A Zn atom (bonded to 4 O at 1.93 to 2.02 Å) in non-crystalline Ga-Zn oxide of metal composition Ga:Zn = 1:2 (no defects, quench #3) was studied in LAK on r²SCAN geometries (remark: such values missed their lab check; a learned potential made the glass), where its ⁶⁷Zn quadrupolar coupling constant C_Q equals 25.4 MHz. A Zn atom (bonded to 4 O at 1.92 to 2.04 Å) in amorphous In-Ga-Zn-O (In:Ga:Zn = 1:3:6) (no defects, quench #6) was studied in LAK on r²SCAN geometries (remark: such values missed their lab check; a learned potential made the glass), where its ⁶⁷Zn quadrupolar coupling constant C_Q equals 28.0 MHz.